Computed values

CoBi2SnO6 (R3) by revTPSS => largest spin moment on one atom 2.557 μB